Simulation summary

## V2GeN (P6_3/mmc, #194)
r2SCAN results
shear modulus: 84 GPa
Young's modulus: 215 GPa